Calculated properties

crystal & case & functional & remark & Hirshfeld spin moment of Sr [μ_B] & M_tot [μ_B] \\
\hline
one Sr atom on free-standing monolayer 1H-MoS2 with a 21.8° tilt boundary of pentagons and heptagons, with Mo-Mo bonds & at the transition state for passing through & r²SCAN+rVV10 & the spin state depends on the k-mesh & 0.03 & 2 \\